DFT results

Lu3Co2Cd (P4/mmm) was studied in DFT (r2SCAN), where its heat of formation equals -0.28 eV atom⁻¹.
half-Heusler NbCoSb (F-43m) was studied in r2SCAN+rVV10, where its heat of formation equals -0.21 eV atom⁻¹.
Within r2SCAN+rVV10, Al1 O4 Sb1 (Cmmm) is found to have a heat of formation of -2.38 eV atom⁻¹.
Within r2SCAN+rVV10, Ga4AlSb5 (R3m) is found to have a heat of formation of -0.21 eV atom⁻¹.